scheelite-type strontium molybdate, biaxial ε$_∥$ = +3%, (100) plane; r²SCAN+rVV10; strain energy 8.540 meV atom⁻¹; mean in-plane stress σ$_∥$ (positive = tensile) 3.086 GPa
δ-Pd$_2$Al$_3$, biaxial ε$_∥$ = +2%, (11$\bar{2}$0) plane; PET-OMat-S (machine-learned potential); strain energy 8.550 meV atom⁻¹; mean in-plane stress σ$_∥$ (positive = tensile) 4.073 GPa
ordered Si$_{0.5}$Ge$_{0.25}$Sn$_{0.25}$ (space group R3m, No. 160), biaxial ε$_∥$ = +2.4%, (0001) plane; PET-MAD-S 1.6 (machine-learned potential); strain energy 11.79 meV atom⁻¹; mean in-plane stress σ$_∥$ (positive = tensile) 3.150 GPa
MgTe (space group F-43m), +2.4% uniaxial strain along [110], other dimensions held; DFT-LDA; strain energy 2.970 meV atom⁻¹; axial stress under uniaxial loading (tensile positive) 1.366 GPa
CuPt-ordered GaP$_{0.5}$As$_{0.5}$, biaxial ε$_∥$ = -0.5%, (0001) plane; GFN1-xTB (tight binding); strain energy 0.545 meV atom⁻¹; mean in-plane stress σ$_∥$ (positive = tensile) -0.733 GPa
Zn$_3$SSe$_2$ (space group I$\bar{4}$m2, No. 119), biaxial ε$_∥$ = +0.8%, (001) plane; r2SCAN meta-GGA; strain energy 0.663 meV atom⁻¹; mean in-plane stress σ$_∥$ (positive = tensile) 0.689 GPa
Ba$_4$O$_3$ (space group P$\bar{4}$3m, No. 215), biaxial ε$_∥$ = +3.6%, (111) plane; DFT-LDA; strain energy 11.38 meV atom⁻¹; mean in-plane stress σ$_∥$ (positive = tensile) 1.737 GPa
niobium arsenide (NbAs) (space group I4$_1$md, No. 109), biaxial ε$_∥$ = -2%, (110) plane; DFT (PBEsol); strain energy 19.03 meV atom⁻¹; mean in-plane stress σ$_∥$ (positive = tensile) -9.098 GPa
spinel CdIn2O4 (space group Fd-3m), +0.5% uniaxial strain along [001]; r²SCAN+D4; strain energy 0.092 meV atom⁻¹; axial stress under uniaxial loading (tensile positive) 0.428 GPa
SnSi$_5$C$_6$ (space group P3m1, No. 156), biaxial ε$_∥$ = -2.4%, (0001) plane; GFN1-xTB (tight binding); strain energy 21.63 meV atom⁻¹; mean in-plane stress σ$_∥$ (positive = tensile) -12.90 GPa
ordered Sc$_{0.25}$In$_{0.25}$Ga$_{0.5}$N (space group P2/m, No. 10), +3% axial strain in the [001] direction; DFT (PBEsol); strain energy 7.702 meV atom⁻¹; axial stress under uniaxial loading (tensile positive) 7.860 GPa
Al$_3$NPAs (space group Imm2, No. 44), +1% axial strain in the [010] direction; DFT (PBEsol); strain energy 0.692 meV atom⁻¹; axial stress under uniaxial loading (tensile positive) 1.310 GPa
ordered Mg$_{0.5}$Zn$_{0.5}$Te (space group I$\bar{4}$2d, No. 122), biaxial ε$_∥$ = +1%, (110) plane; r2SCAN meta-GGA; strain energy 1.464 meV atom⁻¹; mean in-plane stress σ$_∥$ (positive = tensile) 0.748 GPa
scrutinyite (lead dioxide), +1% strain along [100], no Poisson relaxation; vdW-DF3-opt2; strain energy 0.687 meV atom⁻¹; axial stress under uniaxial loading (tensile positive) 1.764 GPa
rhombohedral LaAlO3 (space group R-3c), +0.75% shear strain between [1-100] and [11-20]; PET-MAD-S 1.6 (machine-learned potential); strain energy 0.262 meV atom⁻¹; shear stress 1.017 GPa
TiVGe (space group P4/nmm, No. 129), sheared by +1.2% between the [001] and [110] axes; PET-MAD-S 1.6 (machine-learned potential); strain energy 0.481 meV atom⁻¹; shear stress 0.853 GPa